DFT results

Within r2SCAN meta-GGA, an O vacancy with added F near the interface of orthorhombic Hf0.5Zr0.5O2(100) on amorphous Al2O3 (0.0 Å into the amorphous Al2O3 from interface 1) (remark: one site in one model; not checked against measurements) is found to have a binding energy (positive if bound) relative to interstitial F 6.0 Å into the orthorhombic Hf0.5Zr0.5O2 (Fermi level at the CBM of orthorhombic Hf0.5Zr0.5O2) of 1.30 eV.